{"formula": "cassiterite (tin dioxide)", "case": "pair made of a N-on-O substitution and a Ga-on-Sn substitution, charge +4, C1 symmetry, local vibrational mode: the 4th highest of 4 found about its light atoms, in a phonon gap", "xc": "r2SCAN", "angle of the mode eigenvector to the crystallographic c axis at the defect's nitrogen atom [deg]": 77}
{"formula": "gallium nitride", "case": "pair made of a B-on-Ga substitution and an Al-on-Ga substitution, charge +1, Cs symmetry, local vibrational mode: the 6th highest of 10 found about its light atoms, in a phonon gap", "xc": "r2SCAN", "remark": "further local modes may be missing", "angle of the mode eigenvector to the crystallographic c axis at the defect's boron atom [deg]": 11}